Computed values

With HSE06 hybrid DFT, we obtain for CuInBr4 in C2/m (-2.4% biaxial strain in the (100) plane) (remark: doubtful: the differences between the cells may be largely numerical noise or rounding) a calculated energy gap of 1.00 eV.
With r2SCAN meta-GGA, we obtain for O4Sn3 in P2_1/c (remark: doubtful: it includes the strain energy of another functional's geometry) a formation enthalpy of -1.59 eV atom⁻¹.
Calculations on Ba2MnS6U in Fm-3m with SevenNet-l3i5 (machine-learned potential) yield a formation enthalpy of -1.49 eV atom⁻¹.
Calculations on AlGa4NP4 in R3m (-3% (0001) biaxial strain) with rMS-RPBEl yield an E(ε) − E(0) of 22.10 meV atom⁻¹ and a direction-averaged in-plane stress σip (positive for tension) of -6.772 GPa.